r2SCAN+rVV10 gives one Si atom on free-standing graphene with a 21.8° tilt boundary of pentagons and heptagons (transition-state structure for through-plane transport) (remark: bonds of the sheet break open) an ω$_{max}$ of the guest (harmonic, fixed sheet) of 657 cm^-1, a 2nd highest harmonic wavenumber of the guest with the sheet frozen of 490 cm^-1 and a 3rd highest guest harmonic frequency in the rigid-membrane approximation of 325 cm^-1.
HSE06 gives C on N's site with added H near the interface of Si3N4 on the polar faces of GaN (N-face GaN(000$\bar{1}$)/Si$_3$N$_4$, interface no. 2, 6.0 Å on the GaN side) (remark: one site in one model; not checked against measurements) an energy gain upon attaching an isolated hydrogen atom with the electron chemical potential at the VBM of GaN of 4.13 eV, an E$_b$ vs. free H atom (E$_F$ = E$_v$ + E$_g$/2 in GaN, > 0 if bound) of 2.52 eV and a H binding energy relative to the gas-phase atom (positive when bound, electron chemical potential at the GaN CBM) of 0.92 eV.
HSE06 predicts that 2 added H at a regular Ge-Ge bond near the nitridated GeO$_2$/Ge(001) interface (d$_{int}$ = 1.1 Å (in Ge, from interface #2)) (remark: one site in one model; shallow levels aren't counted; the passivant doesn't stay bonded at the defect; its depth differs with its charge) has a most stable defect charge state with the Fermi energy at the top of the germanium valence band of 2 e and a q(E$_F$ = E$_C$), Ge of 0.00 e.
r2SCAN on HSE06 geometries predicts that Nb on Zr's site next to a vacancy of O in monoclinic ZrO2 in P21/c (charge -1, spin 1, on the O site with 4 Zr at a mean 2.21 Å, about C1 symmetry, nucleus: O with 3 Zr at 2.17 to 2.19 Å and 1 Nb at 2.24 Å, 2.24 Å from the atom with the most spin) (remark: in a test radical the isotropic part was over 25% off the all-electron value) has an a$_{iso}$(¹⁷O) of -1.84 MHz and an axial component of the ¹⁷O hyperfine tensor, (A∥ − A$_{iso}$)/2 of 1.80 MHz.